| compound | space group | method | result |
|---|---|---|---|
| Ca6Au5P7 | P-62m | DFT (r2SCAN) | theoretical band gap 0.00 eV |
| Nb2Ir2GaGe | P-4m2 | DFT-PBE | density 10.78 g/cm³; energy above competing phases 46 meV/atom; cohesive energy 6.33 eV/atom; states at Fermi level 1.01 per eV per atom |
| Pt2Pb | Fd-3m | DFT (r2SCAN) | volume 19.1 Å³ per atom |
| V2PO4N | Cc | r²SCAN+rVV10 | net magnetic moment 0.00 μB per atom |
| Na5Sn6 | P1 | DFT (r2SCAN) | net magnetic moment 0.00 μB per atom |
| K4Au5Bi | C2/m | DFT (r2SCAN) | density 7.85 g/cm³; energy above competing phases 53 meV/atom; cohesive energy 2.64 eV/atom; states at Fermi level 0.24 per eV per atom |
| CdFeO3 | Pnma | r²SCAN+U | density 6.76 g/cm³; energy above competing phases 76 meV/atom; states at Fermi level 0.13 per eV per atom |
| ZnFe3O6 | R-3 | r²SCAN+U | net magnetic moment 0.40 μB per atom |